HSE06 on r2SCAN geometries gives P6_3mc ZnO with a substitutional Ge_Zn concentration of 8.8×10²⁰ cm⁻³ (2.08% of Zn sites) (neutral dopants in a periodic supercell, undoped r2SCAN lattice parameters, without SOC) (remark: this method missed its lab check) an optical effective mass along the c axis (undoped host, rigid bands, same electron concentration) of 0.482 mₑ and an optical effective mass normal to c of the undoped host at the same electron density in the rigid-band approximation of 0.501 mₑ.

optB88-vdW//rev-vdW-DF2 predicts that *MoO(OH)Br₂ + *H → *MoOBr₂ + *H₂O on Mo(110) (remark: the same calculation in rev-vdW-DF2 missed its lab check; only an estimate, as no saddle converged; further bonds break past the saddle; the top lies below the separated reactants or products) has an Ea relative to separately adsorbed reactants of 1.33 eV.

PBE0-D3(BJ)//ωB97X-D3(BJ) gives the gas-phase dissociation Ti(C5Me5)(OMe)2 → Ti(OMe)2 + C5Me5 (remark: not checked against measurements) a bond cleavage energy at 0 K of 3.81 eV.

PBEsol + Boltzmann transport with a constant mean free path gives MAX-phase GaV₂C (cell and coordinates from the r²SCAN meta-GGA) (remark: the same calculation in r2SCAN missed its lab check) an effective carrier density derived from the magnitude of the averaged Hall coefficient at 295 K of 4.95 ×10²² cm⁻³ and a Hall mobility μH at 295 K per nanometer of mean free path of 1.07 cm²/Vs.

RPBE on r2SCAN geometries gives W on Al's site in Al3Sc (Pm-3m) (remark: not checked against measurements) a dissolution energy of W with elemental bulk W and Al as reference states of 1.22 eV.

rev-vdW-DF2 predicts that the band of the umbrella of BH3 bonded to Si (one mode per cell) at the reacting site after the step B2H6(g) → BH3* + BH3(g) (at an adatom and the nearest rest atom (bare Si and bare Si)) on clean Si(111)-2×2 with adatoms (1.5 nm² cell) (remark: the product may have lower forms) has a ν̃_harm of 935 cm⁻¹.

r2SCAN+rVV10 predicts that La-substituted wurtzite Al₀.₇₅Sc₀.₂₅N (8.33% cation-site substitution) ((0001)-oriented film at -3% epitaxial strain, biaxial, one Al₃₂Sc₁₂La₄N₄₈ special quasirandom structure, uniform switching through the hexagonal layered (h-BN-type) phase) (remark: not checked against measurements) has a transition-state energy for polarization switching, relative to the initial polar state of 466.9 meV per formula unit, an energy of the polarization-reversed state with respect to the starting state, for a fixed dopant arrangement of 18.5 meV per formula unit and a spontaneous polarization Ps (half the switched charge along c) of 127.1 μC/cm².

B2GP-PLYP-D3(BJ)//ωB97X-D3(BJ) predicts that the gas-phase EI fragmentation TiH₂F₂ + e⁻ → [TiHF₂]⁺ + H + 2e⁻ (remark: not checked against measurements) has a thermodynamic threshold energy at 0 K of 11.31 eV.

HSE06 on r2SCAN geometries predicts that an O atom (bonded to 1 In and 2 Ga; 2.62 Å from the defect) at an O vacancy holding one H (charge +1; as H on metal; the missing O was bonded to 1 In, 1 Ga and 2 Zn; nearest metals Ga at 1.9 Å, In at 2.3 Å, Zn at 2.6 Å, Zn at 3.1 Å and In at 3.6 Å) in amorphous InGaZnO4 (remark: such values missed their lab check; a learned potential made the glass; includes a lasting rearrangement of the glass) has a ¹⁷O quadrupolar coupling constant C_Q of 4.92 MHz.

HSE06-D3(BJ)//r2SCAN+rVV10 predicts that the etch step (*O)2(*S)SiF + H2O(g) → (*O)(*S)SiF(OH) + *OH (H2O breaking the Si-O back bond; S in place of one of the site's O neighbours) on α-cristobalite SiO2(101) with 4.9 single silanols per nm² (1.63 nm² cell) (remark: r2SCAN+rVV10 missed its lab check on barriers) has an E(TS) − E(adsorbed state) of 1.89 eV, an energy of the TS referenced to the separated reactants of 1.28 eV and a backward reaction barrier of 0.85 eV.

PBEsol on HSE06 geometries predicts that Hᵢ in zircon-type HfSiO₄ (charge 0, spin 1/2, about C2 symmetry, nucleus: H with 2 Si at 1.91 Å and 4 O at 1.92 to 2.04 Å, part of the defect and with the most spin) (remark: this charge is never the stable one) has a ¹H isotropic hyperfine coupling constant of 1083 MHz, an electron–nuclear dipolar coupling A_dip of ¹H (A∥ = A_iso + 2A_dip) of -5.73 MHz and a local spin population from Voronoi analysis of 0.538 electrons.

HSE06 on r2SCAN+rVV10 geometries predicts that Sc-substituted wurtzite GaN (8.33% cation-site substitution) ((0001) film, -1% biaxial strain, one Ga₄₄Sc₄N₄₈ SQS) (remark: this method missed its lab check) has a computed Eg (counting any defect levels) of 3.51 eV.

DFT-HSE06 predicts that Sb_Ga in wurtzite GaN (minimum-energy configuration at every charge state) (remark: not checked against measurements) has a lowest principal value of the force dipole tensor at defect charge q = +1, Fermi level at the top of the valence band (positive when it dilates the crystal) of 11.9 eV, an intermediate principal value of the force dipole tensor (elastic dipole, positive for dilation of the crystal) in the +1 charge state, EF at the valence band top of 12.9 eV and a maximum principal elastic dipole, charge +1, EF − E_VBM = 0 (positive for expansion) of 12.9 eV.

DFT-r2SCAN gives interstitial C segregated to the NiAl(110)/WC-structured TaN(0001) interface with Ta termination of the TaN (energetically preferred site, 1.51 nm² of interface per solute atom, 13:20 surface cells matched at 16.1°, mismatch strain of 1.5% and -0.6% taken up by TaN) (remark: an idealized interface, with no sites tried inside the TaN) a nearest Ni neighbour distance from the C solute of 1.95 Å, a nearest Al neighbour distance from the C solute of 1.98 Å, a nearest Ta neighbour distance from the C solute of 2.13 Å, a net Bader charge of the C solute of -1.88 e and an atomic volume of the C solute (Voronoi) of 9.2 Å³.

PBE0-D3(BJ)//ωB97X-D3(BJ) predicts that the gas-phase dissociative ionization e⁻ + tBuSH → tBu + SH⁺ + 2 e⁻ (parent molecule: tert-butanethiol) (remark: not checked against measurements) has a thermodynamic threshold energy at 0 K of 13.25 eV.

PBE0-D3(BJ) gives the gas-phase reaction Nb(SiH3)Cl4 → NbCl4 + SiH3 (remark: not checked against measurements) a bond dissociation enthalpy at 298 K of 136.4 kJ/mol and a ΔS_rxn at 298 K and 1 bar of 159 J/(mol K).

DD-PBE0 gives interstitial O in amorphous In-Ga-Zn oxide (In:Ga:Zn = 1:4:1) (at a site where it rests at charge 0 as a peroxide ion, with O bonded to Ga at 1.85 Å, and O bonded to Ga at 1.87 Å, Ga at 2.26 Å) (remark: a learned potential made the glass; not checked against measurements, and a related check on crystals missed; one site in one model; includes a lasting rearrangement of the glass) an E_CBM - E(0/-2) of 1.91 eV and an E(0/-2) - E_VBM of 2.05 eV.

LAK on r2SCAN geometries gives an In atom (bonded to 5 O; 2.90 Å from the defect) at interstitial H (charge +1; as a hydroxyl; nearest metals Ga at 2.5 Å, Ga at 2.6 Å, In at 2.7 Å, In at 2.8 Å and In at 2.9 Å) in amorphous In-Ga oxide (In:Ga = 2:1) (remark: such values missed their lab check, which had only other elements; a learned potential made the glass) a ¹¹⁵In quadrupolar coupling constant C_Q of 266 MHz.

PBEsol + Landauer transport gives B in fcc Rh (at the Σ5 (001) twist GB) (interstitial impurity, 2.77 impurity atoms per nm²) (remark: the same calculation in r2SCAN missed its lab check on pure metals' clean boundaries; the solute changed the boundary's structure; the functionals differ widely on the added resistance; may not be converged) an impurity-induced excess boundary resistance (resistance × area) of 0.014 fΩ m², a specific resistance of 0.435 fΩ m², a mean electron reflectance of 50.7 % and a Landauer conductance per unit area of 1.165 ×10¹⁵ S/m².

PBE0-D3(BJ) gives gaseous WOF4(AsH3) a dipole moment μ of 3.41 D, an ε_HOMO of -8.97 eV, a computed frontier orbital energy gap of 5.57 eV, a ZPE of 96.5 kJ/mol, a standard molar entropy at 298 K of 446 J/(mol K) and a strongest infrared absorption peak, harmonic wavenumber of 680 cm⁻¹.

r2SCAN + transition-state theory with r2SCAN vibrations predicts that rhombohedral calcium silicide CaSi₂ (R3̄m, #166) (no deviation from stoichiometry) (remark: this method missed its lab check on diffusion in compounds; a lower path may exist) has an Arrhenius activation energy of the c-axis mass-transport diffusion coefficient of complete formula units (not a tracer coefficient) at 300 °C of 6.20 eV, a log10 of the mass-transport (not tracer) diffusion coefficient of whole formula units in cm²/s at 100 °C along the c axis of -80.0, a log10 of the mass-transport (not tracer) diffusion coefficient of whole formula units in cm²/s at 300 °C along the c axis of -50.8, a log10 of the mass-transport (not tracer) diffusion coefficient of whole formula units in cm²/s at 400 °C along the c axis of -42.7, a frequency factor D0 for net mass transport of complete formula units along [001], not tracer diffusion of 5000 cm²/s and a c-axis activation volume for net diffusive transport of whole formula units (not tracer diffusion) of 0.73 atomic volumes.

PBE0-D4//rev-vdW-DF2 predicts that solid Hf(hmds)(C5H5)Cl2 (molecular crystal, SG P1̄, 2 f.u./primitive cell, hypothetical packing modeled on the Ti analog) (remark: the same calculation in rev-vdW-DF2 missed its lab check on differences between like compounds) has an energy of sublimation in the static-lattice approximation of 104.6 kJ/mol, an estimated sublimation enthalpy ΔH_sub at 298 K (static ΔE_sub − 2RT) of 99.7 kJ/mol and a D4 contribution to ΔE_sub (static) of 114.0 kJ/mol.

CCSD(T)//PBE0-D3(BJ) predicts that the gas-phase reaction Al(CH3CH(CH2)CH3)I2 → Al(CH3CH(CH2)CH3)I + I (remark: not checked against measurements) has an enthalpy of reaction at 298 K of 343.3 kJ/mol.

transition-state theory on ωB97M-V//r2SCAN+rVV10 predicts that HfCl4 adsorbed on amorphous Si₂N₂O (1.7 NH₂/nm², 3.4 OH/nm², 3.4 NH/nm²) (1.18 nm² supercell, gas pressure 10 Pa) (remark: not checked against measurements; includes a surface proton's move; one patch of a glass that a learned potential made; the slab has a lower form) has a log10 θeq of the intact molecule at 250 °C, neglecting reactions of 0.0.